yttrium copper germanide Y$_2$CuGe (Amm2, #38)
functional: r²SCAN
mass per unit volume: 5.773 g cm⁻³
average nearest-neighbor distance: 2.792 angstrom
lattice constant a: 4.131 angstrom
lattice parameter b: 4.072 angstrom
c-axis lattice parameter: 10.74 angstrom
average nearest-neighbor distance at the 9-coordinate Cu site: 2.926 angstrom

LaZrNO$_2$ (I2$_1$2$_1$2$_1$, #24)
functional: r²SCAN
mass per unit volume: 6.470 g cm⁻³
average nearest-neighbor distance: 2.188 angstrom
lattice constant a: 5.883 angstrom
lattice parameter b: 5.891 angstrom
c-axis lattice parameter: 8.179 angstrom
average distance between Zr and its 6 nearest neighbours: 2.143 angstrom